r2SCAN gives the (101) facet of Ho2CoIn8 (P4/mmm, no. 123) (half a layer of In termination above In and Ho) a work function of 3.92 eV.
r2SCAN predicts that the (0001) facet of Ti2PdC (P63/mmc, no. 194) (Ti termination above C) has a work function of 4.75 eV.
r2SCAN predicts that the (011) surface of TaNb4C5 (Immm) (ending in Nb over C, Nb, C, Nb, C and Nb) has a work function of 3.46 eV.
r2SCAN gives the (101) facet of NpCu4Al8 (I4/mmm, no. 139) (Al termination above Al and Cu2Al2) a work function of 4.27 eV.
r2SCAN gives the (001) facet of Ru2PdGa3 (Cmmm, no. 65) (half a layer of Ga termination above Ru2Pd) a work function of 4.62 eV.
r2SCAN predicts that the (110) facet of LaPd4In2 (I4/mmm, no. 139) (Pd termination above 2 In) has a work function of 4.50 eV.
r2SCAN predicts that the (100) facet of MgPd5Te (P4/mmm, no. 123) (half a layer of MgPd2 termination above Pd3Te) has a work function of 4.56 eV.
r2SCAN gives the (10-11) facet of Sc10Ge6C (P-31m, no. 162) (Sc termination above Ge) a work function of 3.12 eV.
r2SCAN gives the (010) facet of Ca2Zn3Ga (Cm, no. 8) (Ca2Zn3Ga termination above Ca2Zn3Ga) a work function of 3.64 eV.
r2SCAN+rVV10 predicts that the (001) facet of K6ZnBi5 (Pmmn, no. 59) (K termination above 2 Bi and 2 K) has a work function of 1.94 eV.
r2SCAN gives the (110) facet of Co5Ge3 (Cmmm, no. 65) (half a layer of CoGe termination above Co) a work function of 4.57 eV.
r2SCAN predicts that the (100) facet of Heusler Pd2TiIn (TiIn termination above 2 Pd) has a work function of 4.05 eV.
r2SCAN predicts that the (010) facet of Dy2Ni3B6 (Cmmm, no. 65) (Dy termination above Dy) has a work function of 2.86 eV.
r2SCAN gives the (010) facet of Zr23S32 (P1, no. 1) (ZrS2 (out of Zr5S8) termination above Zr6S7 (out of Zr6S8) and S) a work function of 3.79 eV.
r2SCAN predicts that the (100) facet of ordered W0.25Mo0.75 (P4/mmm, no. 123) (half a layer of Mo termination above WMo) has a work function of 3.76 eV.
r2SCAN+rVV10 gives the (10-1) surface of Ca2GaGeP (P21/m) (ending in Ge over Ca) a work function of 3.24 eV.
r2SCAN gives the (11-20) facet of Zr6NiAl2 (P-62m, no. 189) (Zr termination above 2 Zr) a work function of 3.77 eV.
r2SCAN predicts that the (001) surface of C54 TiSi2 (Fddd) (ending in TiSi2 over TiSi2) has a work function of 3.60 eV. When TiSi2 (Fddd) is measured, the work function is 4 eV.
r2SCAN gives the (001) facet of Sr2CaSn5 (Cmcm, no. 63) (Sn termination above 2 Sr) a work function of 3.52 eV.
r2SCAN gives the (1-13) facet of Nb3S5 (P1, no. 1) (3 S (out of 5 S) termination above 5 Nb) a work function of 5.43 eV.
r2SCAN predicts that the (131) facet of Li2Ca3N6 (Pmma, no. 51) (2 Ca termination above Ca) has a work function of 2.13 eV.
r2SCAN gives the (001) surface of Fe5B2 (Cmmm) (ending in Fe2B2 over 3 Fe) a work function of 4.21 eV.
r2SCAN gives the (110) surface of K3Ag2F7 (Ccce) (ending in F over F, K and F) a work function of 5.86 eV.
r2SCAN predicts that the (100) facet of PtCuIn4 (P4/mmm, no. 123) (half a layer of CuIn2 termination above PtIn2) has a work function of 4.18 eV.
r2SCAN gives the (100) facet of GaIrO4 (I41md, no. 109) (O termination above GaIrO2) a work function of 6.28 eV.
r2SCAN predicts that the (100) surface of MnRh (Pm-3m) (ending in Rh over Mn) has a work function of 4.24 eV.
r2SCAN predicts that the (11-1) surface of monoclinic MoO2 (P21/c) (ending in O over O and Mo4O4) has a work function of 5.33 eV. In the lab, MoO2 (P21/c) shows a work function of 5.9 eV (photoemission spectroscopy).
r2SCAN gives the (11-20) facet of ErMgPd (P-62m, no. 189) (2 Mg termination above 3 Pd) a work function of 3.38 eV.
r2SCAN gives the (110) facet of Cu2InSeS2 (Cc, no. 9) (S termination above CuSe) a work function of 5.95 eV.
r2SCAN gives the (110) facet of Ru2MnAl (Fm-3m, no. 225) (Ru2MnAl termination above Ru2MnAl) a work function of 4.60 eV.
r2SCAN+rVV10 gives the (100) surface of AgIn3Sb2Te2 (P-4m2) (ending in In2SbTe over AgInSbTe) a work function of 3.94 eV.
r2SCAN gives the (110) facet of HfZr2Si2 (P4/mbm, no. 127) (Zr termination above 2 Hf) a work function of 3.91 eV.